DFT results

| Compound | System | Functional | Remark | Result |
|---|---|---|---|---|
| InGaZnO₄ in the R3m structure with 25% Ti occupancy of the Zn positions (dopant density 3.1×10²¹ cm⁻³) | Ga/Zn layer-ordered crystal, periodic neutral dopants on C_s sites, pristine r2SCAN cell, no SOC | r²SCAN | not checked against measurements; another form is close in energy, and other methods may prefer it | ΔE_CBM (doped minus undoped, host cores aligned) 0.010 eV; fraction of spectral weight preserved at the conduction band edge 97 %; Ti share of the CB edge 1.2 %; spin splitting at the bottom of the conduction band (E_minority − E_majority) 0.022 eV |
| BP (F-43m) with Cd on 6.25% of the B sites (2.7×10²¹ cm⁻³) | periodic array of neutral dopants, at the undoped r2SCAN lattice, no spin-orbit coupling | HSE06 on r2SCAN geometries | not checked against measurements; its carriers are neither clearly free nor bound | ΔE_CBM (doped minus undoped, host cores aligned) 0.187 eV; fraction of spectral weight preserved at the conduction band edge 89 %; Cd share of the CB edge 5.5 % |
| 2H-MoSe2 (P63/mmc) with N on 1% of the Se sites (3.2×10²⁰ cm⁻³) | bulk layered crystal, periodic array of neutral dopants, at the undoped r2SCAN+rVV10 lattice, no spin-orbit coupling | LAK on r2SCAN+rVV10 geometries | not checked against measurements; its carriers are neither clearly free nor bound | ΔE_CBM (doped minus undoped, host cores aligned) 0.029 eV; fraction of spectral weight preserved at the conduction band edge 95 %; N share of the CB edge 0.1 %; spin splitting at the bottom of the conduction band (E_minority − E_majority) 0.011 eV |
| BP:Cd (F-43m, N_Cd = 6.7×10²⁰ cm⁻³, 1.56% of B sites) | non-SOC calculation, ordered array of neutral impurities, host at its undoped r2SCAN lattice constants | TASK on r2SCAN geometries | not checked against measurements; its carriers are neither clearly free nor bound | ΔE_CBM (doped minus undoped, host cores aligned) 0.040 eV; fraction of spectral weight preserved at the conduction band edge 96 %; Cd share of the CB edge 1.1 % |
| Zn2SnO4 (P4122) with Ti on 12.5% of the Zn sites (3.1×10²¹ cm⁻³) | periodic array of neutral dopants, site beside 6 O, at the undoped r2SCAN lattice, no spin-orbit coupling | HSE06 on r2SCAN geometries | not checked against measurements | ΔE_CBM (doped minus undoped, host cores aligned) -0.265 eV; fraction of spectral weight preserved at the conduction band edge 95 %; Ti share of the CB edge 2.3 % |
| Si₃Ge (P-4m2) doped with manganese to 7.5×10²⁰ cm⁻³ (6.25% of the germanium sites) | chemically ordered alloy, periodic neutral impurities, r2SCAN lattice of the undoped host, spin-orbit coupling neglected | TASK on r2SCAN geometries | not checked against measurements; its carriers are neither clearly free nor bound | ΔE_CBM (doped minus undoped, host cores aligned) 0.071 eV; fraction of spectral weight preserved at the conduction band edge 73 %; Mn share of the CB edge 9.9 %; spin splitting at the bottom of the conduction band (E_minority − E_majority) -0.116 eV |